Calculated properties

formula & case & method & remark & average reaction energy from zero to this coverage [eV] \\
\hline
Cl-adsorbed Cu(110) (θ = 8.4 Cl/nm², initially adsorbate-free surface) & reaction Cl(g) → Cl(surface), surface unit cell of 0.72 nm² & r2SCAN+rVV10 & this method missed its lab check & -3.64 \\
Si(111) terminated with 1 ML H (one per top Si atom) and loaded with 0.9 HCl/nm² & reaction HCl(g) → HCl(surface, split or whole), surface unit cell of 1.15 nm² & rev-vdW-DF2//r2SCAN+rVV10 & r2SCAN+rVV10 missed its lab check on metals; a rebuilt layer, which a real surface needn't reach & -0.31 \\
H-adsorbed Al(110) (θ = 1.1 H/nm², initially adsorbate-free surface) & reaction H(g) → H(surface), surface unit cell of 0.90 nm² & rev-vdW-DF2//r2SCAN+rVV10 & r2SCAN+rVV10 missed its lab check & -2.36 \\
hydroxylated monoclinic HfO2(001), with 7.6 bridging OH per nm², after replacing 3.8 OH per nm² by Cl & reaction OH(surface) + 1/2 Cl2(g) → Cl(surface) + 1/2 O2(g) + 1/2 H2(g), 1.05 nm² cell & r2SCAN+rVV10 & not checked against measurements & 1.54 \\